Computed values

underdense amorphous InGaZnO4 of density 5.24 g/cm³, H atom (neighbours Zn at 1.66 Å (which has 3 O), In at 1.97 Å (4 O); nearest O at 2.55 and 2.59 Å) at an O vacancy holding one H (charge 0; as H on metal; the missing O was bonded to 1 Ga and 2 Zn; nearest metals Ga at 1.7 Å, Zn at 1.8 Å, Zn at 1.8 Å, In at 3.1 Å and Zn at 3.5 Å) by r²SCAN (remark: not checked against measurements; a learned potential made the glass; it may ionize in a larger cell; this form is never the stable one in HSE06) -> isotropic ¹H HFCC 105 MHz, smallest-magnitude principal value of the ¹H hyperfine tensor 98.0 MHz, ¹H hyperfine interaction along the principal axis of second-strongest coupling 99.0 MHz, ¹H A-tensor principal value (largest by absolute value) 117 MHz